Computed values

Formula	System	Method	Remark	Result
(2×2)-O_hcp/Ru(0001) at θ_O = 0.25	N atom (bonded to 2 H and C, and to Ru of the surface; donating an H bond to O) of intact adsorbed BuNH2, coverage 0.99 × 10¹⁴ cm⁻²	PBEsol ΔSCF on r²SCAN+rVV10 geometries	not checked against measurements	core-level N 1s binding-energy shift (relative to N bonded to 2 H and C in gaseous BuNH2, after adding the adsorbate-free surface's work function) 0.12 eV
α-cristobalite SiO2(101) with 4.9 single silanols per nm²	N atom (in Cl2H2HfN; bonded to 2 H and Hf; accepting an H bond from O) of the adsorbed product of the step O-HfCl3* + NH3 → O-HfCl2(NH2)* + HCl (earlier: HfCl4 binds at O-H and loses Cl as HCl), coverage 0.61 per nm²	PBEsol ΔSCF on r²SCAN+rVV10 geometries	not checked against measurements; the product may have lower forms	N 1s binding energy shift relative to N bonded to 3 H in gas-phase NH3 -1.58 eV
β-Si3N4(0001) (6.0 OH/nm², 6.0 NH/nm²)	N atom (in C8H25HfN4; bonded to H, 2 C and Hf; donating an H bond to O) of reacted Hf(NMe2)4 (turned into C8H25HfN4 (with H from the slab, on O)), coverage 0.67 × 10¹⁴ cm⁻²	HSE06 ΔSCF on r²SCAN+rVV10 geometries	not checked against measurements; the surface is metastable, as it has a lower form; other products may be lower	N 1s core-level shift with respect to N bound to 2 C and Hf in gas-phase Hf(NMe2)4 2.86 eV
GaN	Sn–vacancy defect pair (Sn_Ga–Vac_Ga), charge -2, atom: N with 2 Ga at 1.87 Å and 1 Sn at 1.96 Å, 2.0 Å from the defect	HSE06 ΔSCF on r²SCAN geometries	such values missed their lab check	N 1s core-level shift (CLS) referenced to the ideal bulk crystal -1.65 eV
OH-terminated m-HfO2(-111) (terminal OH: 2.3 nm⁻², bridging OH: 2.3 nm⁻²)	N atom (in C2H6HfN; bonded to 2 C and Hf) of the adsorbed product of the step O-H* + (O)2Hf(NMe2)2* → (O)3Hf(NMe2)* + HNMe2 (earlier: Hf(NMe2)4 binds at O-H and loses NMe2 as HNMe2, then the grafted group loses NMe2 as HNMe2 to another O-H), coverage 0.76 × 10¹⁴ cm⁻²	HSE06 ΔSCF on r²SCAN+rVV10 geometries	not checked against measurements; the product may have lower forms	N 1s core-level shift with respect to N bound to 2 C and Hf in gas-phase Hf(NMe2)4 -0.48 eV